| compound | space group | case | theory | DOS within ~0.2 eV of EF [states/eV per atom] |
|---|---|---|---|---|
| VSiSb | P4/nmm, no. 129 | - | DFT-HSE06 | 0.127 |
| AgCu5 | P4/mmm | (110) surface, 5.6 Å film | r2SCAN+SOC | 0.373 |